GeSb<sub>2</sub>Te<sub>4</sub> in R3m, No. 160 / vdW-DF-cx / mean atomic volume: 30.3 Å3/atom
AgAlCd<sub>2</sub>S<sub>4</sub> in I-42m, No. 121, temperature: 300, grain: 20, mass of: Cd, mass: 200.6 / Boltzmann equation in the hybrid HSE06, with Cd's mass set to 200.6 / mean LTC at 300 K and 20 nm grain size from BTE calculations with the HSE06 hybrid functional after changing one element's atomic mass: 0.77 W/m-K
MgSc<sub>2</sub>Zn<sub>3</sub> in P4/mmm, No. 123, spin-orbit: if heavy / r2SCAN with the coupling to phonons / linear specific heat coefficient γ<sub>el</sub> (r2SCAN, incl. any SOC correction): 9.48 mJ/(mol K²)
hexagonal SZn / DFT-HSE06 / calculated smallest direct gap: 3.35 eV / crystal density: 4.05 g/cc / formation energy with respect to competing phases: -602 meV/atom [observed: band gap 3.91 eV (2H, 2 K, gap at Gamma), density 4.09 g/cm³ (wurtzite 2H, X-ray density)]